Simulation summary

1. monoclinic Ag3AuIn2 in Pm: r²SCAN electron-phonon coupling parameter 0.431, electronic mean free path at T = 300 K 11.55 nm
2. orthorhombic C2Hf3N2Zr in Cmmm: r²SCAN electron-phonon coupling parameter 0.469, electronic mean free path at T = 300 K 9.280 nm